DFT results

With WC, we obtain for CZTS (I4̄2m, No. 121) a calculated HOMO-LUMO energy gap ΔE_HL of 0.000 eV.
With DFT (PBEsol), we obtain for a (010) slab of Cu₂SiS₂Se (Imm2, No. 44) (22.0 Å film) an IP of 4.58 eV.
Calculations on a (010) slab of Cr₂W₃V₃ (Immm, No. 71) (6.4 Å film) with DFT (r2SCAN) yield a work function Φ of 4.85 eV.
With hybrid DFT (HSE06), we obtain for Sc5AsSe4 (Immm) a DOS within ~0.2 eV of E_F of 0.417 states/eV per atom.
With DFT (r2SCAN), we obtain for Pb4SnSe2Te3 (C2/m) a mean atomic volume of 32.2 Å³ per atom.
With hybrid DFT (HSE06), we obtain for a (0001) slab of GaFe₆ (R3̄m, No. 166) (17.1 Å film) (remark: doubtful: it includes the strain energy of another functional's geometry) a surface energy σ of 2.52 J m-2.
With DFT (PBEsol), we obtain for a neutral Bi-on-U antisite in UBiTe (P4/nmm) (24-atom cell, from the pure elements) a ΔE_f of 1.21 eV.
With HISS, we obtain for Pd₄Zr₃Sb₄ (P1, No. 1) a DOS within ~0.4 eV of E_F of 0.183 states/eV per atom.
Calculations on a (100) slab of HgAg₂GeTe₄ (I4̄2m, No. 121) (12.7 Å film) with HSE12s yield an IP of 5.94 eV.
With BEEF-vdW, we obtain for neutral Bᵢ in Pd₆Ba₂BSb (C2/m, No. 12) (30-atom cell) (remark: doubtful: the average over energy may be far from the value at the Fermi level itself, and can even change the other way) a DOS within ~0.4 eV of E_F of 0.477 states/eV per atom.
Calculations on Al₂GaInB₂Sb₆ (C2, No. 5) with HISS yield a harmonic mean of the directional hole effective masses of 0.166 m₀, a Γ-point frequency of the computational cell's topmost phonon branch of 530.2 cm⁻¹ and a ΔE_mix vs. Imm2 InAlBSb₃ and Imm2 GaAlBSb₃ of 4.689 meV/atom.
Calculations on a (112̄0) slab of TaHfB₄ (P6/mmm, No. 191) (7.8 Å film) with HSE12s+SOC (remark: doubtful: it includes the strain energy of another functional's geometry) yield a surface energy σ of 3.04 J m-2.